HISS run on O interstitial near the SiO2/4H-SiC(1-100) interface, 0.1 Å past interface 2 into the amorphous SiO2, for q = +2 bound to 3 Si, for q = -2 bound to 2 Si, E_F at the 4H-SiC valence-band edge, reference O2 molecules (remark: one site in one model; its rebonding leaves an atom further out short of a bond; not checked against measurements) finished: formation energy (charge -1) = 2.18 eV
RPBE//rev-vdW-DF2 run on atomic H adsorbed on Ir(211) precovered with 12.8 F per nm², 1.09 nm² cell (remark: the same calculation in rev-vdW-DF2 missed its lab check on clean surfaces) finished: formation energy (against H2(g)) = -0.08 eV, change in adsorption energy from the clean surface (positive if weaker) = 0.57 eV
HISS run on interstitial O near the interface of amorphous HfO2 on monolayer WS2, 0.1 Å into the monolayer WS2 from interface 1, bonded to 1 S at charge 0, bonded to 1 H + 1 Hf at charge -2, Fermi level at the VBM of monolayer WS2, against O2 molecules (remark: one site in one model; not checked against measurements) finished: formation energy (charge 0) = -0.52 eV
rev-vdW-DF2 run on SiH3 adsorbate on the Si-terminated (011) surface of IrSi (axis setting b < a < c) precovered with 5.1 F atoms per nm², in-plane cell area 1.57 nm² (remark: this method missed its lab check on clean surfaces) finished: formation energy (against SiH4(g) and H2(g)) = -1.60 eV
optB88-vdW//rev-vdW-DF2 run on CH3O(ads) on O-precovered Mo(110) with an O areal density of 10.7 × 10^14 cm⁻², in-plane cell area 1.12 nm² (remark: the same calculation in rev-vdW-DF2 missed its lab check on clean surfaces; the layer rearranges into a lower form than its reference; the layer has a lower arrangement that the search missed) finished: formation energy (against CH4(g), H2O(g) and H2(g)) = -0.78 eV, change in adsorption energy from the clean surface (positive if weaker) = -0.14 eV
optB88-vdW//rev-vdW-DF2 run on CH2OH adsorbed on Ru(0001) precovered with 1.9 chd per nm², 1.59 nm² cell, chd: 1,3-cyclohexadiene (remark: the same calculation in rev-vdW-DF2 missed its lab check on clean surfaces) finished: formation energy (against CH4(g), H2O(g) and H2(g)) = 0.97 eV
HISS run on interstitial B near the interface of Si4O5N2 on Si(001), 0.5 Å into the amorphous Si4O5N2 from interface 2, bonded to 1 O + 2 Si at charge +1, bonded to 1 N + 1 O + 1 Si at charge -1, Fermi level at the VBM of Si, against α-rhombohedral B (remark: one site in one model; includes a wider rearrangement of the stack; not checked against measurements) finished: formation energy (charge -1) = 3.91 eV
optB88-vdW//rev-vdW-DF2 run on MoH2(cyclo[CCHCHCHCH])Cp adsorbed on Mo/Si-terminated tetragonal MoSi2(110) (remark: the same calculation in rev-vdW-DF2 missed its lab check; an adsorbate's ring lies on the surface, and has nearly left its metal) finished: formation energy (against Mo(s), CH4(g) and H2(g)) = 8.51 eV
optB88-vdW//rev-vdW-DF2 run on CHCCHCH2CHC on the (111) surface of platinum (remark: the same calculation in rev-vdW-DF2 missed its lab check) finished: formation energy (against CH4(g) and H2(g)) = 5.97 eV
optB88-vdW//rev-vdW-DF2 run on Rh(CH3)(CO)2 on the (100) surface of rhodium (remark: the same calculation in rev-vdW-DF2 missed its lab check) finished: formation energy (against Rh(s), CH4(g), H2O(g) and H2(g)) = 2.36 eV
rev-vdW-DF2 run on SiCH3/Mo5Si3(110) (Si-terminated) (remark: this method missed its lab check) finished: formation energy (against CH4(g), SiH4(g) and H2(g)) = -0.46 eV
rev-vdW-DF2 run on CCCC(CF)O on the θ-CuAl2(101) surface terminated by Al and Cu (remark: this method missed its lab check; the surface itself rearranges) finished: formation energy (against CH4(g), H2O(g), HF(g) and H2(g)) = 9.28 eV
hybrid DFT (HSE06) run on V_Si near the Al2O3/Si(001) interface, 8.6 Å into the Si from interface 1, upper (001) face of Si against Al2O3, site bonded to 4 Si, E_F at the Si VBM, vs. Si (remark: one site in one model; a nearby site is lower; a lower state of another sort isn't counted; not checked against measurements) finished: formation energy (charge +2) = 4.17 eV, formation energy (charge +1) = 3.88 eV, formation energy (charge 0) = 4.06 eV
RPBE//rev-vdW-DF2 run on SiN(CH3)2 adsorbate on RuSi(110) in the CsCl structure, terminated by both Ru and Si, carrying 14.4 preadsorbed Si per nm², in-plane cell area 0.97 nm² (remark: the same calculation in rev-vdW-DF2 missed its lab check on clean surfaces; the surface itself rearranges) finished: formation energy (against CH4(g), NH3(g), SiH4(g) and H2(g)) = 2.27 eV, change in adsorption energy from the clean surface (positive if weaker) = 0.87 eV
r²SCAN+rVV10//rev-vdW-DF2 run on TaCl/Al-terminated Al3Ta(110) with an I precoverage of 2.9 nm⁻², in-plane cell area 1.4 nm² (remark: the same calculation in rev-vdW-DF2 missed its lab check on clean surfaces; an adsorbed state may be short-lived) finished: formation energy (against Ta(s), HCl(g) and H2(g)) = -0.74 eV, change in adsorption energy from the clean surface (positive if weaker) = -0.47 eV
DFT (r2SCAN) run on interstitial N2 molecule in a-InGaZnO of composition In:Ga:Zn = 1:1:2, relative to N2 gas with E_F at the conduction band minimum, for a void-adjacent site whose q = 0 configuration is molecular N2 with neither N metal-bound (remark: a learned potential made the glass; not checked against measurements; without dispersion; one site in one model) finished: formation energy (charge 0) = 0.63 eV
HISS run on Ga vacancy near the SiO2/GaN(1-100) interface, 6.2 Å into the GaN from interface 2, at a site bonded to 4 N, Fermi level at the VBM of GaN, against α-Ga (remark: one site in one model; the defect moves or rebonds away from this site; a hybrid's energy for a metal is a doubtful reference; not checked against measurements) finished: formation energy (charge +3) = 5.04 eV, formation energy (charge +2) = 6.09 eV
RPBE//rev-vdW-DF2 run on adsorbed CC(O)CHC(CF)O on the Al/Cu-terminated (001) facet of the η2 phase of CuAl (lattice parameters a > c > b) (remark: the same calculation in rev-vdW-DF2 missed its lab check; the surface itself rearranges; some starts fell apart, so it may be short-lived) finished: formation energy (against CH4(g), H2O(g), HF(g) and H2(g)) = 9.34 eV
r²SCAN+rVV10//rev-vdW-DF2 run on Al(CH3CH(CH2)CH3)2Cp adsorbed on Al-terminated D023-ZrAl3(110) (remark: the same calculation in rev-vdW-DF2 missed its lab check; some starts fell apart, so it may be short-lived) finished: formation energy (against Al(CH3CH(CH2)CH3)2Cp(g)) = -1.34 eV, formation energy (against Al(s), CH4(g) and H2(g)) = 10.92 eV
DFT (r2SCAN) run on interstitial H near the interface of Al2O3 on cation-terminated In0.5Ga0.5As(001), 0.6 Å into the amorphous Al2O3 from interface 1, the upper cation-terminated (001) face of In0.5Ga0.5As against Al2O3, bonded to 1 O at charge +1, bonded to 1 O at charge -1, Fermi level at the VBM of In0.5Ga0.5As, against H2 molecules (remark: one site in one model; not checked against measurements) finished: formation energy (charge +1) = -0.34 eV
hybrid DFT (HSE06) run on near-interfacial O_i defect in an a-HfO2/a-SiO2 stack, 6.0 Å inside a-HfO2 from interface 1, coordinated by 2 O (q = +2) or 3 Hf (q = -2), E_F = E_V of a-HfO2, O2 molecule reference (remark: one site in one model; includes a wider rearrangement of the stack; the defect moves or rebonds away from this site; not converged with the cell's size; its depth differs with its charge; not checked against measurements) finished: formation energy (charge -1) = 2.68 eV, formation energy (charge -2) = 3.86 eV
r²SCAN+rVV10 run on interstitial O near the interface of amorphous HfO2 on monolayer WSe2, 0.2 Å into the monolayer WSe2 from interface 1, bonded to 1 Hf + 1 Se at charge 0, bonded to 3 Hf at charge -2, Fermi level at the VBM of monolayer WSe2, against O2 molecules (remark: one site in one model; not checked against measurements) finished: formation energy (charge 0) = -0.94 eV, formation energy (charge -1) = -0.11 eV
DFT (r2SCAN) run on a Si vacancy near the interface of HfO2 on Si(001), 3.0 Å into the Si from interface 2, the lower (001) face of Si against HfO2, at a site bonded to 4 Si, Fermi level at the VBM of Si, against Si (remark: one site in one model; a nearby site is lower; a lower state of another sort isn't counted; not converged with the cell's size; not checked against measurements) finished: formation energy (charge +1) = 3.61 eV
HISS run on an N vacancy near the interface of Si2N2O on Si(001), 0.4 Å into the amorphous Si2N2O from interface 1, at a site bonded to 3 Si, Fermi level at the VBM of Si, against N2 molecules (remark: one site in one model; not checked against measurements) finished: formation energy (charge +1) = 1.31 eV, formation energy (charge 0) = 3.03 eV, formation energy (charge -1) = 4.35 eV